{"formula": "an O vacancy near the interface of amorphous HfO2 on amorphous SiO2 (model 2)", "case": "1.2 Å into the amorphous SiO2 from interface 1, total charge 0, reaction: Si-Si + H2O → Si-OH + H-Si", "xc": "HSE06", "remark": "one path at one site in one model; not checked against measurements", "energy of the initial state relative to the neutral site alone and H2O in the gas [eV]": -0.16, "energy of the transition state relative to the neutral site alone and H2O in the gas [eV]": 1.99, "energy of the final state relative to the neutral site alone and H2O in the gas [eV]": -0.25}